DFT results

Formula	Symmetry	System	Theory	Remark	Result
RuAg2Cu3	P3m1, No. 156	-1.2% equibiaxial strain in (0001)	r²SCAN	-	electronic density of states near the Fermi level (within about 0.2 eV) 0.477 states/eV per atom; spin polarization near E_F 0.01 %
CsFe2P2	I4/mmm, No. 139	-	PBEsol	-	B_0 59 GPa
Cs3SbO4	Imm2	-	PBEsol	-	effective mass of electrons 0.42 mₑ
Pt3Cu4	R3m, No. 160	using the Ni3Cu4 cell parameters	r²SCAN	-	electronic density of states near the Fermi level (within about 0.2 eV) 0.335 states/eV per atom
Cu2SiSe3	P21/c	-	HSE06	-	calculated bandgap 1.96 eV
CaRuCoO6	P-31m	on the lattice of SrRuCoO6	BEEF-vdW	-	calculated bandgap 0.00 eV
Cu2RhCo4Ni	P4/mmm	-	rVV10	-	volume per atom 11.9 A^3/atom
Freon 13	Cmc2_1, No. 36	at p = 1 GPa	LDA	-	volume per atom 12.0 A^3/atom
VPd5Si	P4/mmm	-	r2SCAN+D3(BJ)-ATM	-	net spin moment 0.23 μB per atom
La2C2P4ClF	Pm	-	HSE06	-	D_calc 3.634 g/cm³; average nearest-neighbor distance 2.002 Å; lattice parameter a 6.551 Å; cell length b 4.622 Å; unit-cell edge length c 7.423 Å; β angle of the conventional unit cell 102.5 °
AlAsS2	P2/c, No. 13	-	PET-OMAD-S (machine-learned potential)	without LO-TO splitting	highest optical phonon frequency at Γ 424 cm^-1
Ta2Nb3Hg	Cmmm, No. 65	-	r²SCAN	-	elastic Debye temperature θ_D 266.0 K